First-principles data

| Crystal | Space group | Case | Functional | Remark | ¹¹⁹Sn isotropic hyperfine parameter [MHz] | Anisotropic ¹¹⁹Sn hyperfine coupling constant b (A∥ = a + 2b) [MHz] |
|---|---|---|---|---|---|---|
| rutile SnO2 | P42/mnm | In on Sn's site next to Nb on Sn's site, charge +1, spin 1/2, about Cs symmetry, nucleus: Sn with 6 O at 1.99 to 2.16 Å, 2.16 Å from the atom with the most spin | PBEsol on HSE06 geometries | the isotropic part lacks core polarization | 125 | 2.56 |